First-principles data

compound	symmetry	case	functional	remark	result
BeCd2Zn2Se5	Imm2	-	r²SCAN	-	formation energy from the elements -0.79 eV/atom
Cu6 S1 Se7 Sn1 W1	No. 160	-	r²SCAN+SOC	-	volume per atom 22.0 A^3/atom
Ti2Mo2CN	Imm2	-	SG4	-	density of states within about 0.2 eV of the Fermi energy 0.741 states/eV per atom
Sc3HfGa2C2	P3m1	-	SevenNet-l3i5 (machine-learned potential)	-	Voigt–Reuss–Hill shear modulus 53.07 GPa; Hill-averaged Young's modulus 134.4 GPa; elastic stiffness coefficient c11 175.7 GPa; elastic stiffness coefficient c12 65.54 GPa; elastic stiffness coefficient c13 66.21 GPa; elastic stiffness coefficient c33 125.3 GPa
MgS	P63mc	at 10 GPa	HSE06	-	calculated minimum direct band gap 5.235 eV
P1 Sc2 Se1	No. 123	on the lattice of Sc2AsSe	PBEsol	-	electrical resistivity at 300 K 20.4 μΩ cm
In1 Mg1 Zn1	No. 216	-	HSE12s	-	calculated bandgap 0.00 eV
Al1 Zn3	No. 12	+2% biaxial strain in the (010) plane	r²SCAN	doubtful: the k-mesh, or the interpolation on it, may be too coarse	lattice parameter b 2.834 angstrom; mass per unit volume 6.144 g cm⁻³; longest Zn–neighbour distance in the first coordination sphere 2.834 angstrom; (010) out-of-plane strain -2.842 %